Compound; Symmetry; Case; Method; Remark; Isotropic ²⁹Si hyperfine coupling a [MHz]; Axial ²⁹Si hyperfine coupling b (A∥ = a + 2b) [MHz]
4H-SiC; P63mc; nearest-neighbor Cl(C)–V(Si) pair, 4H polytype, charge +1, spin 1, on the hexagonal site of Si and the quasi-cubic site of C, about Cs symmetry, nucleus: Si with 4 C at 1.83 to 1.91 Å, 1.83 Å from the atom with the most spin, mean of 4 alike; HSE06 hybrid DFT; the isotropic part lacks core polarization; 11.8; -0.50
β-Si3N4; P63/m; interstitial O, charge +1, spin 1/2, about C1 symmetry, nucleus: Si with 1 O at 1.66 Å and 3 N at 1.68 to 1.70 Å, 2.73 Å from the atom with the most spin; HSE06 hybrid DFT; the isotropic part lacks core polarization; -33.5; -4.31
Si; -; nearest-neighbor As(Si)–Zn(Si) pair, charge +1, spin 1, about C3v symmetry, nucleus: Si with 4 Si at 2.35 to 2.36 Å, 5.95 Å from the atom with the most spin, mean of 3 alike; HSE06 hybrid DFT; "the ground state is unsure; probably depends on the cell's size; the isotropic part lacks core polarization"; -3.12; -1.85
AlN; -; point defect Si(N), charge 0, spin 1/2, about C1 symmetry, nucleus: Si with 4 Al at 2.22 to 2.27 Å, part of the defect and with the most spin; PBEsol on HSE06 geometries; the isotropic part lacks core polarization; -20.8; -66.8
zinc-blende Si0.5Ge0.5; F-43m; nearest-neighbor V(Ge)–V(Si) pair, an ordered alloy, charge +1, spin 1/2, about Cs symmetry, nucleus: Si with 4 Ge at 2.39 to 2.43 Å, 3.92 Å from the atom with the most spin, mean of 2 alike; r²SCAN on HSE06 geometries; the isotropic part lacks core polarization; -14.4; -1.26
low quartz (SiO2); -; point defect S(O), charge +1, spin 1/2, about C1 symmetry, nucleus: Si with 3 O at 1.58 to 1.59 Å and 1 S at 2.17 Å, 2.17 Å from the atom with the most spin, mean of 2 alike; PBEsol on HSE06 geometries; the isotropic part lacks core polarization; 18.6; 0.37